Simulation summary

| Compound | Symmetry | System | Method | Remark | Result |
|---|---|---|---|---|---|
| alpha-Al2O3 | R-3c | C_O-H_i, net spin 0 μB at charge +3 and 1 μB at charge +2, in a metastable form at charge +2 | HSE06 | it has rearranged away from the named sites; one charge is never the lowest (negative U) | transition level above valence band (+3/+2) 2.80 eV; transition level below conduction band (+3/+2) 5.31 eV |
| α-cristobalite SiO2(101) surface with 4.9 single silanol groups per nm² | - | band of the Si-O stretch of OH bonded to Si (one mode per cell) at the reacting site after the step O-SiMe3* + GaMe3 → O-GaMe2* + SiMe4 (earlier: SiMe3(NMe2) binds at O-H and loses NMe2 as HNMe2), 1.6 nm² cell | GGA-PBEsol | the product may have lower forms | mean length of the stretching bonds 1.639 Å |
| HCOOH adsorbed on hydroxylated monoclinic HfO2(001), with 7.6 bridging OH per nm² | - | coverage 0.95 per nm², intact | r²SCAN+rVV10 | not checked against measurements; at best metastable, as a reacted form is lower in r2SCAN+rVV10 | adsorption energy (negative if bound) -1.29 eV |
| diamond(111), with one H on each top C atom, after replacing 18.3 H per nm² by F | - | 0.88 nm² cell | r²SCAN+rVV10 | from a provisional projection | mean F-C ICOHP (added F bonded to 1 C) -12.48 eV; mean F-C bond order ICOBI (added F bonded to 1 C) 0.91 |
| adsorbed OH on Ir(111) with preadsorbed Cl at 7.8 atoms/nm² | - | 1.03 nm² cell | RPBE//rev-vdW-DF2 | the same calculation in rev-vdW-DF2 missed its lab check on clean surfaces; the layer rearranges into a higher form than its reference, and a lower one may exist; the search may have missed a lower arrangement of the layer | formation energy (against H2O(g) and H2(g)) 1.02 eV; change in adsorption energy from the clean surface (positive if weaker) 0.35 eV |
| beta-Si3N4 | P63/m | C on N's site next to Si on N's site, charge +1, spin 1/2, on the N site with 3 Si at a mean 1.73 Å and the N site with 3 Si at a mean 1.73 Å, about C1 symmetry, nucleus: Si with 3 N at 1.73 to 1.76 Å and 1 C at 1.86 Å, 2.88 Å from the atom with the most spin | PBEsol on HSE06 geometries | this charge is never the stable one | net spin on the atom (in its Voronoi cell) 0.010 electrons |
| rutile TiO2 | P42/mnm | point defect Y_Ti, net spin 1 μB at charge 0 and 0 μB at charge -1 | HSE06 | depends on the cell's size; from an extrapolated curve; such barriers missed their lab check, and real ones can be far lower | Marcus capture barrier (electron capture at charge 0) 0.66 eV |
| surface reaction cyclo[CH(SiI)CHCHCHCH](ads) → Cp(ads) + SiI(ads) on Si-terminated C49-TiSi2(021) (a < c < b setting) | - | - | optB88-vdW//rev-vdW-DF2 | the same calculation in rev-vdW-DF2 missed its lab check | activation barrier from the adsorbed reactant 0.61 eV |
| the reaction MoCp2Cl2(g) + 5/4 H2O(g) → Mo(s) + 7/4 CpH(g) + 5/4 CO(g) + 2 HCl(g) | - | - | CCSD(T) with measured sublimation enthalpies | - | reaction enthalpy at 298 K 2.14 eV |
| AlMeCl2 adsorbed on Si(111), with one H on each top Si atom | - | coverage 0.87 per nm², intact | r²SCAN+rVV10 | - | deformation energy of the surface 0.05 eV; deformation energy of the adsorbate 0.10 eV; interaction energy of the deformed adsorbate and surface -0.66 eV; nonlocal dispersion term of the adsorption energy -0.25 eV |
| zinc-blende ZnSe | F-43m | Ge on Zn's site, neutral | HSE06 (partly with r²SCAN force constants) + T-matrix and Boltzmann transport | the same calculation in r2SCAN missed its lab check; from a small supercell, whose images affect the defect strongly | threshold defect concentration (lowering the lattice thermal conductivity at 300 K by 10%) 6e+18 cm⁻³; threshold defect concentration (lowering the lattice thermal conductivity at 300 K by 50%) 1.6e+20 cm⁻³ |
| HfZrO4 | Pc | Y_Hf-V_O, polar orthorhombic phase, Hf and Zr in alternate (001) planes, charge -1, on the O site with 2 Hf at 2.12 to 2.24 Å and 2 Zr at 2.15 to 2.26 Å, atom: Hf with 6 O at 2.04 to 2.28 Å, 2.3 Å from the defect | r²SCAN | the vacancy's electrons may be shared out unevenly | Bader charge of Hf (ground state) 2.42 e; change in the Bader charge of Hf (from the perfect crystal) -0.24 e |
| LuSi | Cmcm | random distribution of Lu on the Si sublattice, 6.2 per 100 lattice sites, or 12% of the Si sites | GGA-PBEsol | many defects may have changed form on relaxing; a cell changed shape, which a film might not allow | typical distance from Si to the nearest Si 2.47 Å; typical distance from Si to the nearest Lu 2.81 Å; typical distance from Lu to the nearest Lu 3.17 Å |
| CuAl2 | I4/mcm | C16 structure, in tension along [100], other stresses relaxed | RPBE | the same calculation in r2SCAN missed its lab check | ideal tensile strength (first peak of the true stress) 10.2 GPa |
| zinc-blende SiC | - | P_Si-V_Si, 3C polytype, charge -1, Cs symmetry, local vibrational mode: the 3rd highest of 3, mostly of atoms other than the defect's P, in a phonon gap | r²SCAN | its lab check passed, but had no case like this | isotope shift of the harmonic wavenumber (¹³C in place of ¹²C at a C 1.85 Å from the defect's P) -17.6 cm-1 |
| the reaction Si2H6* → 2 SiH3* on Si-terminated PtSi(011) (axes b < a < c) precovered with 5.1 F per nm² | - | 1.58 nm² cell | rev-vdW-DF2 | not checked against measurements; it may split as it lands | reaction energy (each species adsorbed separately) -0.48 eV |
| polar orthorhombic (Pca21) HfO2 with Ca on 6.25% of the cation sites and compensating vacancies on 3.12% of the O sites | - | clamped to the polar phase's (001) plane at -2% biaxial strain, in its own lowest orientation, one quasi-random Hf30Ca2O62 cell | HSE06 on r²SCAN+rVV10 geometries | not checked against measurements | highest filled level relative to the polar Pca21 film's (aligned at the anions) -0.04 eV; lowest empty level relative to the polar Pca21 film's (aligned at the anions) -0.04 eV |
| germanium–germanium bond cleavage of Ge(OGeH3)3–GeH3 by HF2⁻ in water, modelling germanium under its native oxide | - | 3 further explicit waters, etchant at 1 mol/L, associative path | ωB97M-V/SMD//B3LYP-D4 | this method missed its lab check | electronic energy of the reactant complex relative to the separated reactants -45.9 kJ/mol; electronic energy of the first transition state relative to the separated reactants (Ge-F forms) -15.0 kJ/mol; electronic energy of the first intermediate relative to the separated reactants (adduct) -37.0 kJ/mol; electronic energy of the second intermediate relative to the separated reactants (with the bond broken and a new group on the center) 70.8 kJ/mol; electronic energy of the third transition state relative to the separated reactants (H transfer) 77.0 kJ/mol; electronic energy of the product complex relative to the separated reactants -73.7 kJ/mol |
| amorphous ternary oxide containing gallium and zinc in a mole ratio of 1 to 2 | - | Zn atom (neighbours O at 1.86, 1.93, 2.15 and 2.16 Å; nearest metal Zn at 2.81 Å; 3.08 Å from the defect) at interstitial H (charge +1; as a hydroxyl; nearest metals Zn at 2.4 Å, Ga at 2.4 Å, Zn at 2.5 Å, Zn at 2.7 Å and Ga at 2.9 Å) | HSE06 ΔSCF on r²SCAN geometries | not checked against measurements; a learned potential made the glass; without the cell's charged background, about 0.2 eV higher per unit of positive charge | core-level Zn 2p binding-energy shift (relative to its element's mean in the defect-free film) 0.30 eV |
| Hf atom inserted into amorphous Si3N4 | - | charge 0, mean over cells' lowest sites | r²SCAN+rVV10 on r²SCAN geometries | not checked against measurements; a learned potential made the glass; the guest binds to a flaw of the glass in some cells | solution energy (against bulk Hf) -0.87 eV; solution energy (against a free Hf atom) -7.56 eV |
| Si(CH3)2(NH2)-NHSiH3 + 2 HF reaction (aqueous, Si-N cleavage, SiCN cluster model) | - | 3 further explicit waters, etchant at 1 mol/L, its parts already together, associative path | LC-ωPBE-D3(BJ)/SMD//B3LYP-D4 | this method missed its lab check; ωB97M-V's Si-N barriers are far below those from measured etch rates | Gibbs energy barrier at 25 °C (largest rise from the reactants or any minimum reached first) 35.1 kJ/mol; log10 of the Eyring rate per bond in s⁻¹ (25 °C, 1 mol/L of preassociated etchant) 6.6 |
| the aqueous cleavage of the Si-B bond of SiF3-BH3⁻ (a cluster model of boron-doped silicon) by F⁻ | - | 3 further explicit waters, etchant at 1 mol/L, associative path | DLPNO-CCSD(T)/CBS//B3LYP-D4 plus ωB97M-V/SMD solvation | this method missed its lab check; continuum solvation is poor at so high a charge | Gibbs energy barrier at 25 °C (largest rise from the reactants or any minimum reached first) 147.3 kJ/mol; log10 of the Eyring rate per bond in s⁻¹ (25 °C, 1 mol/L of etchant) -13.0 |
| amorphous-phase Y2Si2O7 | - | reaction Si-O + HF → Si-F + H-O of one molecule with one Si-O bond, at one 1.61 Å bond picked for a low transition state, with the attacked Si bonded to 4 O, and the leaving O to 1 Si and 2 Y at angles of 88° and 141° to the bond, in the product | r²SCAN+rVV10 | a learned potential made the glass; other bonds change too; the molecule splits at another bond first; the attacked bond doesn't fully break | distance from the attacked Si to the leaving O 1.75 Å; distance from the attacked Si to the molecule's F 1.86 Å; distance from the molecule's F to the transferred H 2.22 Å; distance from the leaving O to the transferred H 0.99 Å |
| amorphous In-Ga-Zn oxide (In:Ga:Zn = 2:1:3) | - | In atom (with a share of the trapped electrons; neighbours O at 2.10, 2.15, 2.22 and 2.37 Å; nearest metal Zn at 2.77 Å; 1.71 Å from the defect) at an O vacancy (charge 0; the missing O was bonded to 2 In, 1 Ga and 1 Zn; nearest metals In at 1.7 Å, Zn at 1.9 Å, Ga at 2.1 Å, In at 2.7 Å and Zn at 3.7 Å) | LAK on r²SCAN geometries | such values missed their lab check, which had only other elements; a learned potential made the glass | quadrupole coupling C_Q of ¹¹⁵In -201 MHz; field-gradient asymmetry η 0.71 |
| an O vacancy near the interface of GeO2 on Ge(001) | - | 4.8 Å into the amorphous GeO2 from interface 1, at a site bonded to 2 Ge | HSE06 | one site in one model; one charge is only metastable; this method missed its lab check; includes rebonding | vertical level above valence band of Ge (charge -1 to 0) 0.09 eV; relaxation energy after the vertical transition (charge -1 to 0) 1.20 eV; mass-weighted displacement ΔQ between the charge states (0/-1) 6.8 amu^½ Å |
| an O vacancy near the interface of SiO2 on the polar faces of GaN | - | 3.0 Å into the amorphous SiO2 from interface 1, the Ga face, (0001), of GaN against SiO2, total charge +1, reaction: Si-H-Si → Si-Si + H on a nearby anion | r²SCAN + harmonic transition-state theory | one path at one site in one model; only H's modes are counted; no tunnelling; not checked against measurements | kinetic isotope effect on the forward rate, hydrogen over deuterium (at 125 °C) 2.2; kinetic isotope effect on the forward rate, hydrogen over deuterium (at 400 °C) 1.7 |
| GaN | P63mc | (10-10) cleavage through a layer of substitutional In on Ga sites, wurtzite structure, 1.51 In per nm² or 1 per 4 primitive cells of the plane, neutral cell, cut between atomic planes 1.84 Å apart, with Ga and N outermost on both sides | r²SCAN | - | traction (at a rigid opening of 0.25 Å) 31.7 GPa; traction (at a rigid opening of 0.45 Å) 36.5 GPa; traction (at a rigid opening of 0.65 Å) 34.2 GPa; traction (at a rigid opening of 0.9 Å) 27.5 GPa; traction (at a rigid opening of 1.4 Å) 14.4 GPa; traction (at a rigid opening of 2.2 Å) 4.35 GPa |
| Ge(OGeH3)2(OH)–OGeH3 + H2O (aqueous Ge–O cleavage, GeO2 cluster model) | - | 3 further explicit waters, in pure water, associative path | r²SCAN-D4/SMD//B3LYP-D4 | this method missed its lab check; the change with temperature is unreliable | log10 of the Eyring rate per bond in s⁻¹ (80 °C, in pure water) 4.0; log10 of the Eyring rate per bond in s⁻¹ (160 °C, in pure water) 3.8 |
| monoclinic ZrO2 | - | La_Zr-V_O, charge -2, spin 1/2, on the O site with 3 Zr at a mean 2.09 Å, about C1 symmetry, nucleus: La with 7 O at 2.26 to 3.16 Å, part of the defect, 3.57 Å from the atom with the most spin | r²SCAN on HSE06 geometries | - | net spin on the atom (in its Voronoi cell) 0.019 electrons |
| AlH(acac) adsorbed on Al-terminated Ni2Al3(10-11) | - | acac: acetylacetonate | rev-vdW-DF2 | - | Al-H bond length within the adsorbate 1.59 Å |
| amorphous ternary oxide containing gallium and zinc in a mole ratio of 1 to 5 | - | O atom (bonded to 1 Ga and 3 Zn; 4.00 Å from the defect) at interstitial H (charge -1; as H on metal; nearest metals Zn at 1.7 Å, Zn at 1.7 Å, Zn at 2.2 Å, Zn at 2.8 Å and Zn at 3.4 Å) | r²SCAN | such values missed their lab check; a learned potential made the glass; usually not the lowest form at this charge | quadrupole coupling C_Q of ¹⁷O 1.64 MHz; field-gradient asymmetry η 0.89 |
| bixbyite (Ia-3) In2O3 with a hydroxylated (111) face carrying bridging OH at an areal density of 3.4 nm⁻² | - | C atom (in C5HF6O2; bonded to 3 F and C; C-F 1.32 to 1.35 Å, C-C 1.55 Å) of reacted hexafluoroacetylacetone (enol) (split into C5HF6O2 (on In) and H (on O)), coverage 0.56 per nm² | PBEsol ΔSCF on r²SCAN+rVV10 geometries | not checked against measurements; other products may be lower; less sure, as electrons probably drifted into a level that the hole pulls down | core-level C 1s binding-energy shift (relative to C bonded to 3 F and C in gaseous Hhfac, 1.34, 1.34, 1.34 and 1.52 Å from its heavy neighbours) -2.42 eV |